formula; symmetry; case; theory; remark; result; experimental value
4H hexagonal metallic silver; -; (0001) facet, 16.7 Å film; DFT (PBE); -; E_surf 0.72 J m-2; Ag (Fm-3m): mean surface energy 1.14 J/m² (crystal-vapour)
Ge2N2O; Cmc21; (010) surface, 5.8 Å film; HSE06@PBE; -; ionization potential 7.28 eV; -
Ba2TiSnO6; Fm-3m, #225; -; MACE-MPA-0 (machine-learned potential); -; ΔH_mix relative to BaTiO3 (Pm-3m) and BaSnO3 (Pm-3m) -1.998 meV per atom; -
CaPd3O4; Pm-3n, #223; neutral O vacancy, 32-atom cell; r2SCAN meta-GGA; -; "avg. 1NN radial relaxation around the defect (+ outward, − inward) -0.197 Å; displacement d_max of the most displaced host atom 0.197 Å"; -
C (carbon); R-3m, #166; sheet, 4 layers; optB86b-vdW; -; lowest optical-branch frequency at the BZ center (negative for an imaginary mode) -30.72 cm⁻¹; -
Sn3S5Se; P3m1, #156; neutral S vacancy (site 1 of 5), 36-atom cell; HSE06 hybrid DFT; -; "calculated widest band gap in the vicinity of the Fermi level 1.187 eV; calculated highest occupied to lowest unoccupied eigenvalue gap 1.187 eV"; -
Al4In2PAs5; Pm, #6; -; DFT (PBEsol); -; effective mass of electrons 0.10 m_e; -
WVS4; Pmmn, #59; sheet, 1 layer; PBE+SOC; -; total DOS at the Fermi energy 0.500 states/eV per atom; -
ZrGe2Si3N8; Pm, #6; -; DFT (PBEsol); -; "directionally averaged hole effective mass (harmonic mean) 1.275 m_e; highest zone-center phonon frequency of the computed cell 1034 cm⁻¹; ΔH_mix relative to Ge3Si3N8 (Pm) and Zr3Si3N8 (Pm) 26.58 meV per atom"; -
Cs2HF; R-3m, #166; (11-20) facet, 4.3 Å film; HSE06@PBE; -; calculated bandgap energy 3.21 eV; -
W4PS5Se2; P3m1, #156; close pair; PBE+D3(BJ); -; energy of the pair relative to the two isolated defects 0.191 eV; -
ordered Ta0.5Nb0.5N; P-6, #174; C replacing N, 1 in 18; DFT (PBE); -; DOS near E_F (about ±0.4 eV) 0.099 states/eV per atom; -
B2NP; R3m; (11-20) surface, 5.8 Å film; DFT (PBE); -; calculated bandgap energy 1.17 eV; -
ScSbSeTe2; R3m; neutral Sb-on-Te antisite (next to 3 Sb), under -1% of biaxial strain in the (0001) plane (on the ordered crystal's own axes), 35-atom cell, from the pure elements; DFT (PBE); doubtful: it includes the strain energy of another functional's geometry; E_f 0.06 eV; -
Ga2AlPAs2; P3m1, #156; (11-20) facet, 8.0 Å film; DFT (PBE); -; E_surf 0.64 J m-2; -
Co (cobalt metal); Fm-3m, #225; (001) facet, 8.7 Å film; DFT-LDA; doubtful: it includes the strain energy of another functional's geometry; E_surf 3.23 J m-2; Co (Fm-3m): mean surface energy 2.282 J/m² (high temperature, near melting point)